Computed values

mBJ predicts that HgAg₂GeS₂Se₂ in C2 (remark: doubtful) has a directionally averaged hole effective mass (harmonic mean) of 0.471 mₑ.
r2SCAN predicts that ZnAg₂SiSTe₃ in Cm has a directionally averaged hole effective mass (harmonic mean) of 0.521 mₑ and an ω_max(Γ) of the simulation cell of 438.5 cm-1.
MS-B86bl gives CsLuSSe in R3m (remark: doubtful) a directionally averaged hole effective mass (harmonic mean) of 0.570 mₑ.
HSE06 predicts that In₂YLaO₆ in Pmn2₁ has a directionally averaged hole effective mass (harmonic mean) of 1.022 mₑ and a ΔE_mix vs. Pnma LaInO₃ and Pnma YInO₃ of 4.422 meV/atom.
r2SCAN predicts that CaGeI4 in C2/m (remark: doubtful) has a directionally averaged hole effective mass (harmonic mean) of 0.978 mₑ.
OFR2 predicts that AgBa₂LiP₂ in P6̄m2 has a directionally averaged hole effective mass (harmonic mean) of 0.180 mₑ.
rVV10 predicts that CaSrI₃Br in C2/m has a directionally averaged hole effective mass (harmonic mean) of 0.733 mₑ, a polycrystalline shear modulus in the Voigt-Reuss-Hill approximation of 7.11 GPa, a VRH-averaged elastic modulus E of 18.34 GPa, an ω_max(Γ) of the simulation cell of 193.4 cm-1, a ΔE_mix vs. P2/m SrCaI₄ and P2/m SrCaBr₄ of 3.736 meV/atom and a Poisson's ratio (Voigt–Reuss–Hill average) of 0.290.
PBEsol predicts that AlSc₂Rb₃Sb₃H₃ in R3 (remark: doubtful) has a directionally averaged hole effective mass (harmonic mean) of 2.344 mₑ.
LDA gives Ga5P4As in Imm2 a directionally averaged hole effective mass (harmonic mean) of 0.205 mₑ.
rSCAN predicts that BeK₂GeTe₄ in I4̄ has a directionally averaged hole effective mass (harmonic mean) of 0.476 mₑ.
MS0 gives Zn₅CdS₄Se₂ in P3m1 (remark: doubtful: the cell isn't fully relaxed) a directionally averaged hole effective mass (harmonic mean) of 0.408 mₑ.
r2SCAN+D3(BJ)-ATM predicts that CuAuRb₂Se₂ in C2/m has a directionally averaged hole effective mass (harmonic mean) of 0.439 mₑ.